Compound, Symmetry, System, Theory, Result
TiV2C2 (103), Immm, terminated by V over TiC2, DFT-r2SCAN, direction-averaged surface stress (tensile positive) 3.1 N/m
MnTaV2O8, Cmmm, -, DFT-r2SCAN, mean atomic volume 10.3 Å^3/atom
aluminum phosphite (10-11), P63/m, "terminated by H over O and AlPO, from the bulk band edges", DFT-r2SCAN, IP 7.94 eV
InAsSe3 (150), Cmc21, "terminated by Se over AsSe, from the bulk band edges", DFT-HSE06, IP 5.65 eV
PuO2, Fm-3m, "(110) surface, ending in PuO2 over PuO2", DFT-r2SCAN, on-site magnetic moment μ of the outermost Pu atoms 3.53 Bohr magnetons
Ca6Bi2AsP, P21/c, As vacancy, DFT-HSE06, charge-state transition level (+/2+) referenced to the VBM 0.63 eV; charge-state transition level (+/2+) under the CBM 0.73 eV; charge-state transition level (0/+) referenced to the VBM 1.37 eV; charge-state transition level (0/+) under the CBM 0.00 eV
Cu2CdSnSe2S2, C2, F substituting for S, r2SCAN with HSE06 band edges, charge-state transition level (−/+) referenced to the VBM 0.74 eV; charge-state transition level (−/+) under the CBM 0.11 eV
LuCu2O4 (110), C2/c, terminated by a half layer of Cu over LuO, DFT-r2SCAN, on-site magnetic moment μ of the outermost Cu atoms 0.32 Bohr magnetons